First-principles data

Calculations on a neutral vacancy on the carbon sublattice (VC) in Y$_{2}$FeZnC [P4/mmm] (30 atoms per supercell, pure elements as reference) with PET-OMat-S (machine-learned potential) yield an energy of formation of 1.80 eV. With r²SCAN, we obtain for an iron dopant on a tin site (FeSn) in ZnSnSb$_{2}$ (zinc tin antimonide) [I$\bar{4}$2d] (1-in-8 replacement) an a-axis lattice constant of 6.280 Å, a cell length c of 12.56 Å, an average of the 4 shortest interatomic distances from the doping site of 2.623 Å and a volume change per atom of -1.855 %. Calculations on CaCu$_{2}$GeSe$_{4}$ [I$\bar{4}$2m] with PET-MAD-S 1.6 (machine-learned potential) yield a volume per atom of 23.9 Å³ per atom. Calculations on Sr6AsP3 [Cm] with GGA-PBEsol yield a harmonic average of the effective mass of holes over crystal directions of 0.329 m_e and a mixing energy relative to Sr$_{3}$P$_{2}$ and Sr$_{3}$As$_{2}$ in the P$\bar{3}$m1 structure of 2.071 meV per atom. Calculations on PtNi$_{2}$(0 0 1) surface [I4$_{1}$/amd] (22.0 Å thick) with r²SCAN yield an electronic DOS in a window of about ±0.2 eV centered on the Fermi energy of 1.106 states/eV per atom, a DOS spin polarization near E$_{F}$ of -77.09 % and a largest on-site spin moment of 0.943 Bohr magnetons. Calculations on a beryllium dopant on a palladium site (BePd) (site 2 of 2) in TiAl3-type Pd$_{3}$In [I4/mmm] (1-in-24 replacement) with TM (remark: doubtful: it includes the strain energy of another functional's geometry) yield a substitution energy E$_{sub}$ of 0.71 eV. Calculations on La$_{2}$InGe [Amm2] with GGA-PBEsol yield a calculated bandgap of 0.00 eV. Calculations on an indium dopant on a gallium site (InGa) in Ti$_{6}$Ga$_{2}$P [P$\bar{6}$2m] (1-in-6 replacement) with r²SCAN yield a substitution energy E$_{sub}$ of 1.09 eV.